First-principles data

- TaNb2VO8 [C222]: GGA-PBE (remark: doubtful: it includes the strain energy of another functional's geometry) energy of mixing from Nb3VO8 and Ta3VO8 in the C222 structure -28.42 meV/atom